At the PET-OMat-S (machine-learned potential) level, MgSnN2 (I-42d) shows a bulk modulus of 118 GPa.